## Ca3Nb2O8 (R-3m, rhombohedral)
PBEsol results
effective mass of electrons: 0.46 m_e

## γ-iron disilicide, +2.4% biaxial strain in the (001) plane
HSE06 results
computed band gap: 0.0 eV
measured: unstrained FeSi2 (orthorhombic β, Cmce): band gap = 0.85 eV (298 K, direct)

## Ag2AsBiO6 (C2, monoclinic)
PET-OMat-S (machine-learned potential) results
remark: without LO-TO splitting
highest Γ-point phonon frequency: 591 1/cm

## Cd4S3Se (Cm, monoclinic)
PET-OMat-S (machine-learned potential) results
V/N: 27 Å3/atom

## AlBPSb (P3m1, trigonal)
TASK results
effective mass of electrons: 0.26 m_e

## O8Si3Sn (C2/m, monoclinic), on the lattice of GeSi3O8
r²SCAN results
computed band gap: 5.4 eV

## BaCa2OSb2Sr (I4mm, tetragonal), -3.6% biaxial strain in the (001) plane, other dimensions held
SevenNet-0 (machine-learned potential) results
frequency of the lowest Γ-point optical mode (negative values denote imaginary frequencies): 55.69 1/cm

## zircon-type titanium orthosilicate
HSEsol results
V/N: 9 Å3/atom

## Rh2SnY (I4/mmm, tetragonal)
HISS results
compression modulus: 158 GPa

## GeSi3 (Cmcm, orthorhombic), -2.25% biaxial strain in the (001) plane, other dimensions held
HLE17 results
computed band gap: 1.2 eV

## AlInMo2O8 (P-3m1, trigonal)
MVS results
remark: doubtful
effective mass of electrons: 2.33 m_e

## AlMgNi2 (P4/mmm, tetragonal), +2.25% uniaxial strain along [110]
PBEsol results
remark: without LO-TO splitting
highest Γ-point phonon frequency: 331 1/cm